At the PBEsol on r2SCAN geometries level, one impact of a neutral 25 eV He atom on clean W(100) surface (incident along the normal, on a line that passes 1.41 Å from W at the top and 1.74 Å from W at the top, slab at 0 K, at the moment of the greatest force on the projectile) (remark: not checked against measurements; one trajectory, not a mean) shows a system potential energy measured from that of the unperturbed target and the free projectile of 19.57 eV.

At the PBEsol on r2SCAN geometries level, one impact of a neutral 25 eV Ar atom on Si(100)-(2×1) with H-saturated dimers (1 H on each dimer Si) (incident along the normal, aimed at a point 0.1 Å from the middle of the widest gap between the top atoms, on a line that passes 1.91 Å from Si 1.2 Å below the top and 0.15 Å from Si 2.5 Å below the top, slab at 0 K, at the moment of the greatest force on the projectile) (remark: not checked against measurements; one trajectory, not a mean) shows a system potential energy measured from that of the unperturbed target and the free projectile of 12.86 eV.

According to DFT-r2SCAN, one impact of a neutral 6.8 eV Xe atom on clean Pt(111) surface (θ$_{i}$ = 30° from the normal, impact parameters b$_{1}$ = 1.75 Å and b$_{2}$ = 1.50 Å (both top-layer Pt), T$_{s}$ = 0 K, at F$_{max}$ on the projectile) (remark: not checked against measurements; one trajectory, not a mean) has a system potential energy measured from that of the unperturbed target and the free projectile of 2.56 eV.

According to DFT-r2SCAN, one impact of a neutral 25 eV Ar atom on rearranged form of amorphous SiO2 with F (incident along the normal, on a line that passes 0.81 Å from F at the top and 1.47 Å from Si 1.3 Å below the top, slab at 0 K, at the moment of the greatest force on the projectile) (remark: not checked against measurements; one trajectory, not a mean; a learned potential made the glass) has a system potential energy measured from that of the unperturbed target and the free projectile of 8.11 eV.

According to r2SCAN+rVV10 on r2SCAN geometries, one impact of a neutral 48 eV Ar atom on graphite(0001) (incident along the normal, aimed at a point 0.1 Å from the middle of the widest gap between the top atoms, on a line that passes 1.32 Å from C at the top and 1.36 Å from C at the top, slab at 0 K, at the moment of the greatest force on the projectile) (remark: not checked against measurements; one trajectory, not a mean) has a system potential energy measured from that of the unperturbed target and the free projectile of 21.94 eV.

According to RPBE on r2SCAN geometries, one impact of a neutral 25 eV H atom on pristine ($\bar{1}$11) facet of m-HfO$_{2}$ (incident along the normal, on a line that passes 0.80 Å from O 1.2 Å below the top and 1.59 Å from Hf 1.2 Å below the top, slab at 0 K, at the moment of the greatest force on the projectile) (remark: not checked against measurements; one trajectory, not a mean) has a system potential energy measured from that of the unperturbed target and the free projectile of 8.99 eV.